crystal, system, theory, remark, molecular adsorption energy (negative if bound) [eV]
bare TiN(100) slab, "Mo(CO)6 adsorbed on a full inhibitor layer of ethanol (bound by EtOH → C2H5O* + ½ H2; 6.7 per nm²), less one molecule per cell,, surface cell area 1.78 nm²", rev-vdW-DF2//r²SCAN+rVV10, not checked against measurements, -0.45
aminated m-HfO2(001) slab carrying bridge-bonded NH2 (3.8 nm⁻²) and bridge-bonded OH (3.8 nm⁻²), "MoO2Cl2 adsorbed, surface cell area 1.06 nm²", optB88-vdW//r²SCAN+rVV10, not checked against measurements; the slab has a lower form, -1.68
bare Cu(111) surface, "(cyclopentadienyl)tris(dimethylamido)hafnium adsorbed on a full inhibitor layer of isopropanol (bound by iPrOH → C3H7O* + ½ H2; 3.4 per nm²), surface cell area 1.48 nm²", r²SCAN+rVV10, not checked against measurements, -0.66
hydroxylated SiO2(101) in the α-cristobalite phase with 4.9 single (Q³) silanol sites per nm², "(cyclopentadienyl)tris(dimethylamido)hafnium adsorbed, surface cell area 1.63 nm²", r²SCAN+rVV10, not checked against measurements, -1.15
bare W(110) surface, "H2 adsorbed on a full inhibitor layer of 1,3-dimethylimidazol-2-ylidene (bound by IMe → C5H7N2* + ½ H2; 3.4 per nm²), surface cell area 1.48 nm²", optB88-vdW//r²SCAN+rVV10, r2SCAN+rVV10 missed its lab check on layers' densities and losses, -0.06
bare Ru(0001) surface, "H2 adsorbed on a full inhibitor layer of CF3COOH (bound by CF3COOH → C2O2F3* + ½ H2; 6.3 per nm²), surface cell area 1.57 nm²", optB88-vdW//r²SCAN+rVV10, r2SCAN+rVV10 missed its lab check on layers' densities and losses, -0.40